DFT results

substitutional W on Si sites at the (131) twin boundary of C54-TiSi$_{2}$, Si-site substitution at a distance of 1.4 Å from the boundary plane, 0.73 nm² per solute atom, lattice parameters ordered a < b < c by r2SCAN (remark: not checked against measurements) -> impurity segregation energy with respect to a substitutional lattice site in bulk TiSi$_{2}$ (negative if bound) -0.55 eV
pristine Mo(110), surface Mo atom (bonded to 10 Mo, and to 2 C of the adsorbate; level with the adsorbate-free surface's top heavy atom; one of 2 alike) beside intact adsorbed MgCp2, θ = 0.89 nm⁻² by r2SCAN ΔSCF on r2SCAN+rVV10 geometries (remark: its lab check passed, but had no case like this; partly dissociated, with a bond stretched by over 18%) -> Mo 3d5/2 BE (vs. E$_{F}$, one-point calibration to experiment) 227.62 eV, binding energy offset of the molybdenum 3d5/2 photoemission peak from the substrate's own peak -0.27 eV, initial-state term of ΔE$_{B}$(Mo 3d5/2) relative to the substrate line -0.24 eV, final-state (screening) contribution to the Mo 3d5/2 binding energy shift from the substrate line -0.03 eV